Computed values

a (01-15)-oriented Sc2ZrWRu4 surface [R-3m, No. 166] was studied in r²SCAN, where its specific surface energy equals 2.47 J/m².

Within r2SCAN+rVV10, a (0001)-oriented NaBeP surface [P6_3/mmc, No. 194] is found to have a specific surface energy of 0.78 J/m².

Within r²SCAN, the (10-10) surface of Mo3N2 [P63/mmc] is found to have a specific surface energy of 2.73 J/m².

a (101)-oriented NaSiSe2 surface [P-1, No. 2] was studied in r2SCAN+rVV10, where its specific surface energy equals 0.34 J/m².